Calculated properties

Calculations on an adlayer of CHC on Cu(111) (0.9 nm² cell) with RPBE//rev-vdW-DF2 (remark: at best metastable in rev-vdW-DF2) yield a mean formation energy per adsorbate (10.0 per nm², against CH4(g) and H2(g)) of 5.05 eV.
With PBEsol on r²SCAN geometries, we obtain for platinum diffusion by exchange with a vacancy in Ti2N (P42/mnm) (substitutional on the Ti site, paired with V_Ti) (remark: not checked against measurements; activation energies built on it missed their lab check) a migration barrier (within the (001) plane) of 2.27 eV, a upper bound on the migration barrier (in all three dimensions) of 2.33 eV and a top of the highest hop in which the guest moves (above the lowest guest-vacancy pair) of 1.19 eV.
Calculations on the reaction MoBr* → Mo* + Br* on Si-terminated tetragonal MoSi2(112) precovered with 7.3 Si per nm² (slab area 1.24 × 10⁻¹⁴ cm² per cell) with r²SCAN+rVV10//rev-vdW-DF2 (remark: this method puts whole depositions too far uphill; the surface itself rearranges; the layer rearranges into a lower form than its reference; the search may have missed a lower arrangement of the layer) yield a reaction energy (each species adsorbed separately) of -0.10 eV.
Calculations on polar orthorhombic (Pca21) Hf0.5Zr0.5O2 with Ga on 12.5% of the cation sites and Nb on 12.5% of the cation sites (stress-free, one quasi-random Hf12Zr12Ga4Nb4O64 cell) with r²SCAN+rVV10 yield a mean Bader charge of Ga of 2.02 e, a mean Bader charge of Hf of 2.73 e, a mean Bader charge of Zr of 2.69 e, a mean Bader charge of Nb of 2.88 e and a mean Bader charge of O of -1.32 e.
With HSE06, we obtain for chlorine substituting for oxygen in amorphous InGaZnO4 with a low density of 5.24 g/cm³ (O site, first coordination shell in the undefected structure: 2 Ga (1.82, 1.89 Å) + 1 Zn (2.03 Å)) (remark: a learned potential made the glass; not checked against measurements; one site in one model) a reaction energy of filling the O vacancy (negative if favourable) (from ½Cl2, charge 0 when empty and +1 when filled, Fermi level at the conduction band minimum) of -2.80 eV and a reaction energy of filling the O vacancy (negative if favourable) (from ½Cl2, charge +2 when empty and +1 when filled, Fermi level at the conduction band minimum) of -2.31 eV.
Calculations on sodium in an interstitial position in diamond cubic Si (charge state +1) with r2SCAN (remark: such values missed their lab check; one k-point can split like atoms by about 0.3 eV; the frozen core may make Si's shifts 10 to 20% too large) yield an initial-state Si 2p binding-energy shift from the perfect crystal (mean over 4 atoms 2.5 Å from the defect's centre) of 0.56 eV, an initial-state Si 2p binding-energy shift from the perfect crystal (mean over 6 atoms 2.8 Å from the defect's centre) of 0.44 eV and an initial-state Si 2p binding-energy shift from the perfect crystal (mean over 5 atoms 4.5 Å from the defect's centre) of 0.25 eV.
Calculations on TiN(111) with 1 ML O on the next N sites, H on 1/3 of the O, and adsorbed OH (1.08 intact molecules per nm²) with r²SCAN+rVV10 (remark: not checked against measurements; an idealized termination; at best metastable, as a reacted form is lower in r2SCAN+rVV10; a bond of the surface opens) yield an adsorption energy (negative if bound) of -3.04 eV.
Calculations on an isolated neutral N–Ni atom pair (lowest-energy electronic solution found, vs. two non-interacting atoms) with scalar-relativistic PBE0 (remark: not checked against measurements) yield an interaction energy (0.4 Å apart) of 787.0 eV, an interaction energy (0.45 Å apart) of 556.3 eV, an interaction energy (0.5 Å apart) of 389.9 eV, an interaction energy (0.6 Å apart) of 197.5 eV, an interaction energy (0.7 Å apart) of 105.3 eV and an interaction energy (0.8 Å apart) of 58.64 eV.
With r²SCAN+rVV10 on rescaled rev-vdW-DF2 geometries, we obtain for Si-terminated PtSi(011) with one Si atom in the surface plane replaced by I (cell edges b₀ < a₀ < c₀, I sits off the site in the optimized structure) (remark: the same calculation in rev-vdW-DF2 missed its lab check on pure metals; metastable, as the impurity lies lower away from the site) a substitution energy (I taken from gaseous HI minus ½ H2, Si returned to solid Si) of -0.94 eV and a segregation energy (from the like site 5.1 Å deep, negative if this site is favored) of -4.94 eV.
Calculations on polar orthorhombic ZrO2 (space group 29) with cation-site Lu at 12.5% and compensating O vacancies on 3.12% of the O sublattice (zero external stress, one Zr28Lu4O62 SQS supercell, one domain, index 1 for the long axis and 3 for the polar axis, pointing along P relative to fluorite) with PBEsol (remark: not checked against measurements) yield an elastic constant C11 of 328 GPa, an elastic constant C22 of 370 GPa, an elastic constant C33 of 361 GPa, an elastic constant C23 of 130 GPa, an elastic constant C13 of 106 GPa and an elastic constant C12 of 140 GPa.
With one-shot HSE06 on r²SCAN+rVV10 orbitals and geometries, we obtain for a free-standing HfO2 slab (parent phase: polar orthorhombic Pca21, orientation: (011), cation layers: 12) (bulk P ∥ c, clean slab) (remark: this method missed its lab check; it may have no barrier to the lower form; only metastable; the k-mesh can miss a band edge) an ionisation energy (from the bulk band edge, polarization's positive face) of 5.95 eV and an ionisation energy (from the bulk band edge, polarization's negative face) of 8.98 eV.
With r²SCAN+rVV10, we obtain for the reaction Si-N + H2O → Si-OH + H-N of one molecule with one Si-N bond in hydrogenated amorphous silicon nitride (a-SiN:H, 20 at.% H, Si44N62H26 supercell) (at one 1.79 Å bond picked for a low transition state and for a low product, with the attacked Si bonded to 1 H and 3 N, and the leaving N to 1 H and 2 Si at angles of 109° and 136° to the bond) (remark: barely checked against measurements; the glass is a bond-switching model; probably about 0.2 eV too low, to judge by coupled cluster on molecules; includes a lasting rearrangement of the glass) a transition-state energy (relative to the free gas and the empty glass) of -0.08 eV.
Calculations on gaseous Te(SH)2 (name: bis(sulfanyl)tellurium) with ωB97X-D3(BJ) yield a Hirshfeld charge on the Te atom of 0.13 e and a Hirshfeld charge on each sulfanyl ligand of -0.06 e.
With HSE06 (relaxed in HSE06), we obtain for hydrogen interstitial defect in a-In-Ga-O, In/Ga = 1/1 (remark: a learned potential made the glass; not checked against measurements; the RPA puts such levels lower in energy) a standard deviation over sites of the transition level (+1/-1, counting only the hydride at -1) of 0.15 eV.
Calculations on a Ru atom (bonded to 6 C, and to 2 O and Mo of the surface) of intact adsorbed (benzene)(1,3-cyclohexadiene)ruthenium on Mo(110) with half a monolayer of O adsorbed at three-fold hollows in a (2×1) pattern (0.89 nm⁻² coverage) with r²SCAN on r²SCAN+rVV10 geometries (remark: partly dissociated, with a bond stretched by over 18%; at best metastable, as a reacted form is lower) yield a Bader charge of Ru (ground state) of 0.70 e, a Bader charge of Ru (with the core hole, counting its charge) of 0.42 e and an adsorbate's gain of Bader electrons with the core hole (which overstates the charge transfer) of 0.87.
Calculations on AuCu3-type YIn3 (Pm-3m) with PBEsol + Boltzmann transport (remark: the same calculation in r2SCAN missed its lab check) yield an electron mean free path at 295 K, as ρλ over the phonon-limited resistivity of 8.77 nm and a current-weighted electron mean free path at 295 K of 9.76 nm.
Calculations on a C atom (in C2H4; bonded to 2 H and C, and to Si of the surface) of reacted C2H4 (turned into C3H7 (with CH3 from the slab, on Si)) on CH3-terminated amorphous SiO2 (4.1 Si-CH3 nm⁻²) (0.69 nm⁻² coverage) with HSE06 ΔSCF on r²SCAN+rVV10 geometries (remark: its lab check passed, but had no case like this; one small patch, and a learned potential made the glass; other products may be lower) yield a core-level C 1s binding energy (from the vacuum level of the adsorbate-free surface, calibrated to one measured line) of 289.40 eV.
With rev-vdW-DF2//r²SCAN+rVV10, we obtain for the etch step (*C)3SiH + HF(g) + H2O(g) → (*C)3SiF + H2(g) + H2O(g) (HF replacing H, with H2O as the proton's relay) on 4H-SiC(0001) surface with each topmost Si atom terminated by one H atom (simulation box with 0.98 nm² in-plane area) (remark: r2SCAN+rVV10 missed its lab check on barriers; on the hexagonally stacked one of this polytype's two terraces) an activation barrier (from the adsorbed state) of 1.38 eV, a transition-state energy (relative to the separated reactants) of 0.77 eV and a reverse barrier (from the adsorbed products) of 2.28 eV.
Calculations on the sixth transition state in the aqueous cleavage of the Si-N bond of Si(NH2)2F-NHSiH3 (a cluster model of silicon nitride) by water (helped by H3PO4) (3 further explicit waters, etchant at 1 mol/L, associative path; at this point: Si-O forms) with B3LYP-D4/C-PCM yield a Si-N distance (bond to the leaving group) of 1.761 Å, a magnitude of the imaginary frequency of 90 cm-1, a Si-O distance (forming bond) of 2.460 Å and an angle between the forming bond and the bond to the leaving group of 173 degrees.
Calculations on O on As's site in CuAu-I ordered InGaAs2 (P-4m2) (In and Ga in alternate (001) planes (the real alloy is mostly random), charge +1, Cs symmetry) with r2SCAN yield a bond length O-Ga (at the defect, 64-site cell, one k-point) of 1.944 Å and a net spin moment of 0 μB.
Calculations on antipolar orthorhombic (Pbca) ZrO2 with Sr on 6.25% of the cation sites and compensating vacancies on 3.12% of the O sites, with the dopants filling adjacent cation planes in turn, normal to the polar phase's b axis (Zr30Sr2O62 cell at its equilibrium lattice parameters) with LDA (remark: not checked against measurements) yield a shortest edge of the pseudocubic cell of 4.999 Å, a middle edge of the pseudocubic cell of 5.085 Å and a longest edge of the pseudocubic cell of 5.229 Å.
With CCSD(T)//ωB97X-D3(BJ), we obtain for the dipolar dissociation (DD) channel e⁻ + InClI2 → I⁻ + [InClI]⁺ + e⁻ (gas phase) (remark: not checked against measurements) a thermochemical threshold energy at 0 K of 7.33 eV.
With scalar-relativistic r²SCAN, we obtain for an isolated neutral Mg–In atom pair (vs. E_cm, classical scattering on the repulsive part of V(r), lowest state found) (remark: not checked against measurements) a momentum-transfer cross section (at 100 eV) of 3.71 Å², a momentum-transfer cross section (at 300 eV) of 2.25 Å², a momentum-transfer cross section (at 1000 eV) of 1.10 Å² and a momentum-transfer cross section (at 3000 eV) of 0.524 Å².
Calculations on an O atom (bonded to 1 In, 1 Ga and 1 Zn; 3.62 Å from the defect) at an O vacancy (charge +2; the missing O was bonded to 1 In and 2 Ga; nearest metals Ga at 2.6 Å, In at 2.7 Å, Ga at 3.1 Å, Ga at 3.3 Å and Zn at 3.4 Å) in amorphous In-Ga-Zn oxide (In:Ga:Zn = 1:4:1) with HSE06 on r²SCAN geometries (remark: such values missed their lab check; a learned potential made the glass; includes a lasting rearrangement of the glass) yield a quadrupole coupling C_Q of ¹⁷O of 4.79 MHz.
With ωB97M-V/SMD//B3LYP-D4, we obtain for the aqueous cleavage of the Si-Si bond of SiH(OSiH3)2-SiH3 (a cluster model of silicon's native oxide) by water (competing associative path, not the lowest found, 3 extra explicit waters, pure water) (remark: this method missed its lab check) a Gibbs energy barrier at 25 °C (largest rise from the reactants or any minimum reached first) of 100.8 kJ/mol.
Calculations on an In atom (bonded to 6 O; 2.45 Å from the defect) at interstitial H (charge -1; as H on metal; nearest metals Ga at 1.5 Å, In at 2.3 Å, In at 2.5 Å, In at 3.3 Å and Ga at 3.4 Å) in amorphous In-Ga-O with In:Ga = 3:1 with HSE06 on r²SCAN geometries (remark: such values missed their lab check, which had only other elements; a learned potential made the glass; usually not the lowest form at this charge; includes a lasting rearrangement of the glass) yield a quadrupole coupling C_Q of ¹¹⁵In of -278 MHz.
With HISS, we obtain for an N dangling bond (backed by three Ga) with S in place of the N near the interface of Al2SiO5 on GaN(0001) (1.2 Å into the GaN from interface 2, the N face, (000-1), of GaN against Al2SiO5) (remark: one site in one model; one charge is only metastable; the same calculation in HSE06 missed its lab check) a transition level above valence band of GaN (+2/+1) of -0.02 eV.
Calculations on gaseous Ge(SiH3)3 (name: tris(silyl)germanium) with PBE0-D3(BJ)//ωB97X-D3(BJ) (remark: not checked against measurements) yield a vertical ionization energy of 7.65 eV, an adiabatic ionization energy of 7.10 eV, a vertical electron affinity of 1.58 eV, an adiabatic electron affinity of 2.50 eV and an anion vertical detachment energy of 3.35 eV.
With B2GP-PLYP-D3(BJ)//ωB97X-D3(BJ), we obtain for the gas-phase dissociative ionization e⁻ + ZnCl(NEt2) → Zn(NEt2)⁺ + Cl + 2 e⁻ (remark: not checked against measurements) a thermochemical threshold energy at 0 K of 11.70 eV.
Calculations on an O atom (bonded to 2 Al at 1.75 to 1.79 Å and 1 Mo at 2.15 Å; 2.2 Å into the amorphous Al2O3 from the electrode's outer plane) in a stack of Mo(110)–amorphous Al2O3–Mo(110) junction with O added at an areal density of 6.2 nm⁻² with r²SCAN ΔSCF (remark: atoms' shifts narrowly missed their lab check; one small model of the interface; the stack has a lower, rebuilt form; the shift's zero is unsure by a few tenths of an eV) yield a core-level O 1s binding-energy shift (relative to the mean line 3 to 5.5 Å from the metal in the amorphous Al2O3) of -0.95 eV.
Calculations on gaseous AsH2(CF3) (name: (trifluoromethyl)arsine) with CCSD(T)//ωB97X-D3(BJ) yield a vertical ionization energy of 10.93 eV and an adiabatic ionization energy of 10.11 eV.
With binary-encounter-Bethe (BEB) theory on Hartree-Fock orbitals with an ωB97M-V threshold, we obtain for gaseous MnMe(CO) (name: carbonyl(methyl)manganese) (remark: not checked against measurements; Hartree-Fock's electronic state may differ from DFT's; a structure keeps a stray imaginary mode) a total electron-impact ionization cross section at 8 eV of 0.114 Å², a total electron-impact ionization cross section at 10 eV of 0.362 Å², a total electron-impact ionization cross section at 12 eV of 0.776 Å², a total electron-impact ionization cross section at 15 eV of 1.51 Å², a total electron-impact ionization cross section at 20 eV of 3.33 Å² and a total electron-impact ionization cross section at 30 eV of 6.11 Å².